- ordered InTe0.25Se0.25S0.5 in Cm: rev-vdW-DF2 V/N 30.1 Å3/atom
- Fe4Co3NiAl8 in Pm-3m: PBE bulk modulus 178 GPa
- ordered RuSbTe0.5S0.5 in P21: PBEsol electron effective mass 0.62 m_0
- ordered CaZnS1.5Se0.5(11-20) surface in P3m1, 10.4-Å-thick slab: r2SCAN electron affinity (EA) 2.53 eV